Calculated properties

Formula & Symmetry & Functional & Real part of the dielectric function at 633 nm & ε_2 at 633 nm \\
\hline
Ca3 P2 Zn4 & P-62m & r²SCAN & 11 & 15 \\
Eu2UF8 & I4/mmm & r2SCAN+U & 2.7 & 0.04 \\